With r2SCAN+D3(BJ), we obtain for Ga4TeSe3 (Cm) (+2.4% uniaxial strain along [010], other dimensions held) a mean electron mass of 0.16 m_e.